Simulation summary

Within r2SCAN+rVV10 shifted to the HSE06 gap, the rubidium potassium neptunium sulfide RbK₂NpS₄ (No. 10) is found to have a n(589 nm) at 52° from the a axis of 2.27, a 589 nm refractive index for polarization 31° off the c-axis of 2.88 and a refractive index along the b axis at 589 nm of 4.70.
Within r2SCAN+rVV10, the hafnium niobium selenide HfNbSe₄ (No. 12) is found to have a C11 of 48.3 GPa, a C12 of 9.9 GPa, a C13 of 28.1 GPa, a C22 of 137 GPa, a C23 of 26.1 GPa and a C33 of 92.5 GPa.
Cr₄(P₄O₁₃)(PO₄)(P₂O₇) (No. 2) was studied in r2SCAN+U, where its atomic volume equals 12.1 Å3/atom.
the yttrium silicide YSi₃ (No. 139) was studied in DFT-r2SCAN, where its incompressibility equals 93 GPa.